{"compound": "AuSn₄P₂", "space_group": "No. 12", "method": "WC", "computed band gap Eg [eV]": 0.00}
{"compound": "LaCu2O4", "space_group": "I41/a", "method": "r2SCAN", "remark": "doubtful: the cell's symmetry or starting geometry may have kept it from a lower structure", "computed band gap Eg [eV]": 0.00}
{"compound": "La₄PTe₂O", "space_group": "No. 10", "method": "LAK", "computed band gap Eg [eV]": 0.00}
{"compound": "AgPS", "space_group": "No. 62", "system": "+1.5% shear strain between [010] and [100]", "method": "HSE06", "computed band gap Eg [eV]": 0.91}
{"compound": "CaCu₂In₂S₅", "space_group": "No. 1", "method": "HSE06", "computed band gap Eg [eV]": 1.29}
{"compound": "Mg₂GdNi₉", "space_group": "No. 166", "method": "TASK", "computed band gap Eg [eV]": 0.00}
{"compound": "TiReS₄", "space_group": "No. 164", "method": "r2SCAN+rVV10", "computed band gap Eg [eV]": 0.00}
{"compound": "Mg6CuGa2", "space_group": "P-62m", "method": "LDA", "computed band gap Eg [eV]": 0.00}
{"compound": "Zn₆STeSe₄", "space_group": "No. 12", "method": "r2SCAN", "computed band gap Eg [eV]": 0.00}
{"compound": "Ti₃MoSi₄", "space_group": "No. 47", "system": "+3% biaxial strain in the (001) plane, other dimensions held", "method": "SOGGA", "computed band gap Eg [eV]": 0.00}
{"compound": "B₂AsBi", "space_group": "No. 160", "method": "HSE06", "computed band gap Eg [eV]": 0.81}
{"compound": "BePb₃Te₃S", "space_group": "No. 160", "system": "on the lattice of BeHg3Te3S", "method": "HISS+SOC", "computed band gap Eg [eV]": 0.00}
{"compound": "AcLaTl2Te3Se", "space_group": "P1", "method": "B3LYP", "computed band gap Eg [eV]": 2.38}
{"compound": "Zn₂CuGaSe₄", "space_group": "No. 38", "method": "PBEsol", "computed band gap Eg [eV]": 0.00}
{"compound": "Cu₂Ge", "space_group": "No. 225", "method": "TM", "computed band gap Eg [eV]": 0.00}
{"compound": "Y₂Pt₄ZnGa₃", "space_group": "No. 115", "method": "SCAN", "computed band gap Eg [eV]": 0.00}
{"compound": "Fe₅Co₆In", "space_group": "No. 71", "system": "+1.6% biaxial strain in the (001) plane, other dimensions held", "method": "PBEsol", "computed band gap Eg [eV]": 0.00}
{"compound": "ZnAl₂Se₄ (zinc aluminum selenide)", "space_group": "No. 166", "system": "+3% biaxial strain in the (0001) plane", "method": "r2SCAN+D4", "computed band gap Eg [eV]": 1.33, "observed": "unstrained ZnAl2Se4 (phase not stated): band gap = 3.68 eV (single crystal, 10 K, direct, A exciton series limit, E||c, excitonic reflection spectra)"}
{"compound": "C14H24N2NiO15P4", "space_group": "C2/c", "system": "at 1.5 GPa", "method": "HSE06", "computed band gap Eg [eV]": 4.05}
{"compound": "In6Al3GaP10", "space_group": "Pm", "system": "-4.5% biaxial strain in the (100) plane, other dimensions held", "method": "HSE06", "computed band gap Eg [eV]": 1.60}
{"compound": "In₂PbZrO₆", "space_group": "No. 146", "method": "WC", "computed band gap Eg [eV]": 2.32}
{"compound": "cubic potassium hexachlororhenate", "system": "-1.5% uniaxial strain along [001]", "method": "evGW@r2SCAN", "remark": "not the ground state", "computed band gap Eg [eV]": 4.73}
{"compound": "Hf₅Fe", "space_group": "No. 12", "method": "vdW-DF-C09", "computed band gap Eg [eV]": 0.00}
{"compound": "CrPt2", "space_group": "Cm", "method": "HSE06", "computed band gap Eg [eV]": 0.00}